Calculated properties

- Ir3 Sn4(10-11) in R-3m, 10.7 Å thick: rev-vdW-DF2 calculated band gap E_g 0.00 eV
- C3 Ti2 V1(100) in I4/mmm, 6.0 Å thick: r2SCAN vacuum work function 3.72 eV
- Ag1 Cr1 Se3 Sr1 in P21/m, neutral Cr vacancy (VCr), calculated in a cell of 24 atoms: r2SCAN mean outward displacement of first-shell atoms from the defect site 0.241 Å, displacement d_max of the most displaced host atom 1.094 Å
- Pb4 Se1 Sn1 Te4(110) in I4mm, 12.7 Å thick: r2SCAN conduction band minimum below the vacuum level 3.50 eV
- Cu1 Hf4 Zn1 in P4/mmm: TM density of states within about 0.2 eV of the Fermi energy 0.660 states/eV per atom
- Ca1 Nb1 O6 Sr2 in P21/c, neutral Nb vacancy (VNb), vs. pure elements, 40 atoms/cell: HSE06 (remark: doubtful: it includes the strain energy of another functional's geometry) E_form 8.93 eV
- Ge1 Si1 in P4122, neutral antisite Si on the Ge sublattice (SiGe), Si-rich case, periodic cell with 64 atoms: TPSS (remark: doubtful: it includes the strain energy of another functional's geometry) E_form 0.02 eV
- Rh1 Sb1 Se4, Se-site As (AsSe) (next to 1 Rh and 2 Sb) in a sheet, site fraction 1/24: HSE06 (remark: doubtful: it includes the strain energy of another functional's geometry) substitutional energy 1.55 eV
- Bi1 Cs1 Rb1 Tl1(010) in Imm2, 12.5 Å thick: r2SCAN conduction band minimum below the vacuum level 1.59 eV
- Al3 Pt1 W2 in R-3m: r2SCAN volume per atom 14.6 Å³/atom
- Br6 Cs2 Mn1 Sr1 in P-3m1: SOGGA (remark: doubtful) direction-averaged hole mass m_h (harmonic mean) 2.932 m_e
- C2 Ge1 Pb3 Si14 in Pm: r2SCAN D_calc 4.454 g cm⁻³, mean NN distance 2.262 Å, lattice parameter along the a axis 6.720 Å, b-axis lattice constant 3.860 Å, unit-cell parameter c 16.13 Å, angle between the a and c axes of the conventional cell 98.04 degrees